Simulation summary

At the ωB97M-V without VV10//ωB97X-D3(BJ) level, gaseous Sc(vinyl)Cl2 (name: dichloro(vinyl)scandium) (remark: not checked against measurements) shows an isotropic static electronic polarizability of 12.6 Å3.